At the SevenNet-l3i5 (machine-learned potential) level, β-trigermanium tetranitride (space group P63/m) shows a Voigt–Reuss–Hill shear modulus of 72.77 GPa, an aggregate Young's modulus Y (VRH) of 190.5 GPa, a C11 of 262.4 GPa, a C12 of 136.5 GPa, a C13 of 85.36 GPa and a C33 of 359.3 GPa. Experiment gives Ge3N4 (γ, spinel, Fd-3m) a shear modulus of 141 GPa (nanoindentation).
At the SevenNet-l3i5 (machine-learned potential) level, Hg4S3Se (space group P3m1) (on the lattice of Cd4S3Se) shows a Voigt–Reuss–Hill shear modulus of 11.38 GPa, an aggregate Young's modulus Y (VRH) of 31.93 GPa, a C11 of 70.43 GPa, a C12 of 50.01 GPa, a C13 of 42.30 GPa and a C33 of 79.78 GPa.